| Crystal | System | Theory | Remark | E$_{a}$,rev (from separately adsorbed products) [eV] |
|---|---|---|---|---|
| the reaction Ru(Me-amd)2(CO)2* → Ru(CH3NC(CH3)NCH2)(Me-amd)(CO)2* + H* on Ru(0001) precovered with 12.6 Si per nm² | 1.59 nm² cell, Me-amd: N,N'-dimethylacetamidinate | rev-vdW-DF2 | this method missed its lab check on clean surfaces' barriers; the surface itself rearranges; the layer rearranges into a higher form than its reference, and a lower one may exist; an adsorbed state may be short-lived; the layer has a lower arrangement that the search missed; the search may have missed a lower arrangement of the layer | 3.12 |